Calculated properties

Compound  Space group  Theory  Formation enthalpy [eV atom⁻¹]
ordered W0.5Mo0.5Te2  P-6m2  rev-vdW-DF2  -0.2